Calculated properties

TASK on r2SCAN geometries run on lanthanum-doped β-Ga2O3 (C2/m) at a doping level of 6.3×10²⁰ cm⁻³ (1.67% of the gallium sites), neutral dopants periodically arranged on sites with 6-fold oxygen coordination, undoped lattice constants from r2SCAN, SOC omitted (remark: not checked against measurements) finished: mean energy of the La f level in the conduction band (above the valence band edge) = 7.60 eV, bottom of the La f level in the conduction band (above the valence band edge) = 7.16 eV, top of the La f level in the conduction band (above the valence band edge) = 8.00 eV, filling of the La f level in the conduction band = 0.0 %, share on La of the La f level in the conduction band = 56 %
r2SCAN on r2SCAN+rVV10 geometries run on clean W(110), C atom (bonded to 3 C and Ru) of intact adsorbed Ru(EtCp)2, 0.88 nm⁻² coverage (remark: partly dissociated, with a bond stretched by over 18%) finished: Bader charge of C (ground state) = -0.10 e
LAK on r2SCAN geometries run on amorphous indium gallium zinc oxide with an atomic ratio of In:Ga:Zn = 1:2:1, O atom (bonded to 2 Ga and 1 Zn at 1.83 to 1.97 Å), pristine structure from quench run 5 (remark: such values missed their lab check; a learned potential made the glass) finished: quadrupole coupling C_Q of ¹⁷O = 5.16 MHz
HSE06-D3(BJ)//r2SCAN+rVV10 run on hydroxylated wurtzite ZnO(0001) surface with a bridging OH density of 5.6 nm⁻², reaction OH* + NH3 → NH2* + H2O (surface group's replacement), 1.08 nm² surface cell (remark: not checked against measurements; the polar slab has an unscreened field; the product isn't quite the equation's) finished: activation barrier (from the adsorbed state) = 0.41 eV, transition-state energy (relative to the separated reactants) = -0.78 eV, reverse barrier (from the adsorbed products) = 0.01 eV, overall barrier (largest rise from any state to a later one, desorption included) = 1.52 eV
PBEsol with a finer k-mesh on r2SCAN+rVV10 geometries run on wurtzite-phase Al0.67Sc0.33N (0001) layer between two grounded Ti-terminated TiN (111) contacts, 8 cation planes thick, ordered alloy with zigzag chains of the rarer cation, rock-salt TiN strained to fit the film, single domain, with In in place of all the outermost cations at its top interface, polarized away from the top interface (remark: the same calculation in HSE06 missed its lab check; the electrode is strained by up to 5.6%; an interface reacted) finished: electron barrier (interface that the polarization points away from) = 1.56 eV, electron barrier (interface that the polarization points toward) = 1.36 eV, hole barrier (interface that the polarization points away from) = 1.14 eV, hole barrier (interface that the polarization points toward) = 1.34 eV
r2SCAN+rVV10 run on O2 adsorption on fluorinated rutile-phase GeO2(110) (5.6 F_t and 5.6 F_br per nm²), molecular adsorbate, areal density 0.93 nm⁻² (remark: not checked against measurements; depends on the slab's thickness) finished: adsorption energy (negative if bound) = -0.13 eV
HSE06 run on zincblende GaP, manganese substitutional on gallium (Mn_Ga), charge 0, spin 2, about C3v symmetry, nucleus: P with 4 Ga at 2.35 to 2.36 Å, 5.95 Å from the atom with the most spin, mean of 6 alike finished: net spin on the atom (in its Voronoi cell) = 0.004 electrons, net s spin on the atom (in its PAW sphere) = 0.001 electrons, net p spin on the atom (in its PAW sphere) = 0.001 electrons
RPBE//rev-vdW-DF2 run on reaction Ru(dmpd)2* → Ru(dmpd)* + dmpd* on Ru(0001), dmpd: 2,4-dimethylpentadienyl (remark: the path may rise further; only an estimate, as no saddle converged; the reactant is unbound in this method, so this means little) finished: activation barrier from the adsorbed reactant = 0.36 eV
r²SCAN run on am-In2O3, O atom (bonded to 4 In; 3.57 Å from the defect) at an O vacancy (charge 0; the missing O was bonded to 4 In; nearest metals In at 2.0 Å, In at 2.1 Å, In at 2.3 Å, In at 2.8 Å and In at 3.4 Å) (remark: such values missed their lab check; a learned potential made the glass; the structure isn't a minimum in HSE06; it may ionize in a larger cell) finished: quadrupole coupling C_Q of ¹⁷O = -1.78 MHz, field-gradient asymmetry η = 0.57
HSE06 ΔSCF on r2SCAN+rVV10 geometries run on amorphous Al2O3 bearing 7.2 fluorine atoms per square nanometer, surface Al atom (bonded to 2 F and O, and to F of the adsorbate; level with the adsorbate-free surface's top heavy atom) beside reacted CF2 (split into CF (on Al and O) and F (on Al)), 0.90 nm⁻² coverage (remark: its lab check passed, but had no case like this; one small patch, and a learned potential made the glass; the surface is metastable, as it has a lower form; its calibration, in a metal, may not carry over; other products may be lower) finished: core-level Al 2p3/2 binding energy (from the vacuum level of the adsorbate-free surface, calibrated to one measured line) = 81.33 eV
rev-vdW-DF2//r2SCAN+rVV10 run on otherwise H-covered 3C-SiC(001)-2×1, reaction GeH4(g) → GeH3* + H* (dissociative adsorption) at the two atoms of one dimer (bare Si and bare Si), 1.52 nm² cell (remark: not checked against measurements) finished: adsorption energy before reaction (negative if bound) = -0.46 eV, reaction energy (from the separated reactants to the product) = -2.92 eV
r²SCAN run on amorphous indium gallium zinc oxide with an atomic ratio of In:Ga:Zn = 3:2:1, In atom (bonded to 5 O; 3.53 Å from the defect) at an O vacancy (charge +2; the missing O was bonded to 1 In and 2 Ga; nearest metals Ga at 1.7 Å, In at 2.4 Å, Ga at 2.9 Å, Ga at 3.0 Å and In at 3.4 Å) (remark: such values missed their lab check, which had only other elements; a learned potential made the glass; includes a lasting rearrangement of the glass) finished: quadrupole coupling C_Q of ¹¹⁵In = -318 MHz, field-gradient asymmetry η = 0.13
PBEsol on HSE06 geometries run on zircon-type ZrSiO4, phosphorus–yttrium defect pair (P_Si–Y_Zr), charge +1, spin 1/2, about Cs symmetry, nucleus: Y with 8 O at 2.20 to 2.50 Å, part of the defect, 2.5 Å from the atom with the most spin finished: net spin on the atom (in its Voronoi cell) = -0.003 electrons
RPBE//rev-vdW-DF2 run on reaction MoH2Cp2* → MoH2(Cp)* + (Cp)* on Mo(110) precovered with 4.6 NH per nm², surface cell area 1.75 nm² (remark: an adsorbate's ring lies on the surface, and has nearly left its metal) finished: activation barrier from the adsorbed reactant = 0.29 eV
optB88-vdW//rev-vdW-DF2 run on reaction Ni(iPr-amd)2* → Ni(iPr-amd)* + iPr-amd* on Al/Ni-terminated NiAl(110) precovered with 0.6 iPr-amd per nm², 1.64 nm² cell, iPr-amd: N,N'-diisopropylacetamidinate (remark: the same calculation in rev-vdW-DF2 missed its lab check on clean surfaces' barriers; the layer rearranges into a higher form than its reference, and a lower one may exist; the barrier may be far too high, as the path may not begin at the reactant's lowest pose; the barrier may be far too high, as the top wasn't joined to the reactant; no saddle, as the path falls straight to the products) finished: energy of the proposed path's top above the adsorbed reactant = 0.91 eV
HSE06 on r2SCAN geometries run on ZnSe (space group No. 216), As on Se's site at the Se core of the 30° Shockley partial, b = (1/6)⟨112⟩, line along ⟨110⟩, gliding on (111), most stable core structure found, 16.0 Å of dislocation line per defect (remark: the same calculation in r2SCAN missed its lab check in Si; includes the potential of a charged line, which depends on the cell) finished: binding energy to the dislocation (positive if they attract, Fermi level at mid-gap, charge +1 at the core and -1 in the bulk) = 1.18 eV, binding energy to the dislocation (positive if they attract, charge +1) = 3.10 eV, binding energy to the dislocation (positive if they attract, charge -1) = -0.24 eV
PBE0-D3(BJ)/SMD//B3LYP-D4 run on the aqueous oxidation of the Si-P bond of Si(OH)3-PH2 (a cluster model of phosphorus-doped silicon) by H2O2, 3 further explicit waters, etchant at 1 mol/L, multistep oxidation (remark: this method missed its lab check; the change with temperature is unreliable; a lower path may exist) finished: log10 of the Eyring rate per bond in s⁻¹ (80 °C, 1 mol/L of etchant) = -2.9
LAK on r2SCAN geometries run on amorphous Ga2O3, H atom (neighbours Ga at 1.57 Å (which has 4 O), Ga at 2.07 Å (3 O); nearest O at 2.36 and 2.46 Å) at an O vacancy holding one H (charge -1; as H on metal; the missing O was bonded to 3 Ga; nearest metals Ga at 1.4 Å, Ga at 1.7 Å, Ga at 2.1 Å, Ga at 3.1 Å and Ga at 3.5 Å) (remark: such values missed their lab check, which had only other elements; a learned potential made the glass; metals trap two of the electrons) finished: quadrupole coupling C_Q of ²H = 0.075 MHz, field-gradient asymmetry η = 0.22
harmonic transition-state theory on RPBE//rev-vdW-DF2 run on the reaction MoOCl4* → MoCl4* + O* on Si-terminated Mo3Si(110) precovered with 8.9 Si per nm², 1.35 nm² cell (remark: the surface itself rearranges; only an estimate, as no saddle converged; may be too fast, as any rise to the separated fragments isn't counted) finished: log10 of the reaction probability per collision from the gas (300 °C) = -5.5
RPBE on rescaled rev-vdW-DF2 geometries run on interstitial N in the subsurface region of the Mo/Si-terminated tetragonal MoSi2(110) surface, least strongly bound atom of the N adlayer (9.3 nm⁻², 5 per cell), lowest-energy site at a depth of 2.15 to 4.3 Å, other adatoms remaining on the surface (remark: the same calculation in rev-vdW-DF2 missed its lab check on pure metals; the layer reconstructs the surface, and other reconstructions may be lower; reference state: metastable, as a structure with another adatom moved lies lower) finished: energy relative to N on the surface = 2.05 eV
r2SCAN ΔSCF on r2SCAN+rVV10 geometries run on hydroxylated anatase TiO2(001) surface (4.7 terminal OH/nm²), surface O atom (bonded to Ti, and to Ti of the adsorbate; 0.5 Å below the adsorbate-free surface's top heavy atom) beside the adsorbed product of the step O-H* + TiBr4 → O-TiBr3* + HBr, 0.78 nm⁻² coverage (remark: its lab check passed, but had no case like this; the real surface's full reconstruction is left out; the product may have lower forms) finished: core-level O 1s binding energy (from the vacuum level of the adsorbate-free surface, calibrated to one measured line) = 535.77 eV, core-level O 1s binding-energy shift (relative to the substrate's own line) = 0.12 eV, initial-state part of the O 1s shift (relative to the substrate's own line) = -0.02 eV, final-state (screening) part of the O 1s shift (relative to the substrate's own line) = 0.14 eV
r2SCAN+rVV10 run on Al4Sb3As (space group No. 215), fluorine substitutional on arsenic (F_As), alloy with ordered site occupancies finished: distance from the F atom to its nearest neighbour, Al (charge +2) = 1.89 Å, displacement of the F atom from the lattice site (charge +2) = 1.10 Å, distance from the F atom to its nearest neighbour, Al (charge 0) = 1.88 Å, displacement of the F atom from the lattice site (charge 0) = 1.37 Å, distance from the F atom to its nearest neighbour, Al (charge -2) = 1.79 Å, displacement of the F atom from the lattice site (charge -2) = 1.34 Å
r2SCAN+rVV10 run on bare GaN(10-10), band of the antisymmetric deformation of CH3 bonded to N (the higher in wavenumber of 2 such; 2 modes per cell) at the reacting site after the step SiMe3(NMe2) → SiMe3* + NMe2*, 1.0 nm² cell (remark: the product may have lower forms) finished: harmonic wavenumber of the band's lowest mode = 1486 cm-1, harmonic wavenumber of the band's highest mode = 1501 cm-1
LAK on r2SCAN geometries run on non-crystalline InGaZnO4 formed by cooling at 3 kelvin per picosecond, O atom (bonded to 2 In, 1 Ga and 1 Zn; to 1 In, 1 Ga and 1 Zn without the defect; 3.32 Å from the defect) at an O vacancy with one H 3.6 Å away (charge -1; as H on metal; the missing O was bonded to 2 In and 1 Zn; the metals nearest to the vacant site are Zn at 1.4 Å, Ga at 1.5 Å, In at 2.4 Å, Zn at 2.9 Å and Zn at 3.5 Å) (remark: such values missed their lab check; a learned potential made the glass; metals trap two of the electrons, and in HSE06 such forms are almost never as stable as charge +1; the sign means little, as η is near 1) finished: quadrupole coupling C_Q of ¹⁷O = 2.10 MHz
HSE06 ΔSCF on r2SCAN geometries run on baddeleyite-type HfO2, silicon–zirconium defect pair (Si_Hf–Zr_Hf), charge 0, atom: Zr with 7 O at 2.02 to 2.37 Å, part of the defect (remark: such values missed their lab check, which had only other elements) finished: core-level Zr 3d binding-energy shift (relative to Zr on Hf's site at charge 0) = 0.00 eV
r2SCAN+rVV10 run on clean Si(001)-(2×1) surface, band of the wag of NH2 bonded to Si (one mode per cell) at the reacting site after the step NH3(g) → NH2* + H* (at the two atoms of one dimer (bare Si and bare Si)), cell area 2.4 nm² (remark: not checked against measurements; the product may have lower forms) finished: infrared intensity (per cell, field normal to the surface) = 0.0 km/mol
r²SCAN run on P on Si's site near the interface of nitrided SiO2 on 4H-SiC(11-20), 2.2 Å into the 4H-SiC from interface 1 (remark: one site in one model; shallow levels aren't counted) finished: stable charge across the gap of 4H-SiC = 1 e
GGA-PBEsol run on OH-terminated α-cristobalite SiO2(101) with 4.9 single Si-OH groups per nm², band of the bend of CH bonded to two C and Hf (mixed with the C-C stretch of CH bonded to two C and Hf; the 2nd highest in wavenumber of 5 such; 2 modes per cell) at the reacting site before the step O-Hf(C5H5)(OH)2* + H2O → O-Hf(OH)3* + CpH (earlier: HfCp(NMe2)3 binds at O-H and loses NMe2 as HNMe2, then H2O replaces the grafted group's NMe2 with OH, releasing HNMe2 (twice)), cell area 1.6 nm² (remark: such values missed their lab check in r2SCAN+rVV10) finished: harmonic wavenumber (intensity-weighted mean) = 1047 cm-1
RPBE//rev-vdW-DF2 run on reaction Al(CH3CH(CH2)CH3)2Cl* → Al(CH3CH(CH2)CH3)2* + Cl* on Al/Cu-terminated η2-CuAl(001) (axes b < c < a) finished: activation barrier from the adsorbed reactant = 0.41 eV, energy of the transition state relative to the gas-phase reactant = 0.08 eV
r²SCAN run on Si_2O≡Si• dangling bond with added OH, near the HfSiO4/Si(001) interface, in the silicon layer, 0.6 Å away from interface 2 with HfSiO4, bottom (001) face (remark: one site in one model; shallow levels aren't counted; a lower structure may be missing) finished: stable charge across the gap of Si = 0.00 e
DD-RSH-CAM run on Zn4SeS3 (space group P-43m), N on Se's site, an ordered alloy finished: distance from the N atom to its nearest neighbour, Zn (charge -1) = 1.96 Å, displacement of the N atom from the lattice site (charge -1) = 0.01 Å
r²SCAN run on amorphous indium gallium zinc oxide with an atomic ratio of In:Ga:Zn = 2:3:1, In atom (neighbours O at 2.09, 2.14, 2.15, 2.17 and 2.17 Å; nearest metal Zn at 3.09 Å; 6.31 Å from the defect) at an O vacancy holding one H (charge 0; as H on metal; the missing O was bonded to 1 In and 2 Ga; nearest metals Ga at 1.8 Å, Ga at 2.0 Å, In at 2.5 Å, In at 2.6 Å and Ga at 3.5 Å) (remark: a learned potential made the glass; it may ionize in a larger cell; this form is never the stable one in HSE06) finished: net s spin on the atom (in its PAW sphere) = 0.007 electrons, net p spin on the atom (in its PAW sphere) = 0.001 electrons, net d spin on the atom (in its PAW sphere) = 0.000 electrons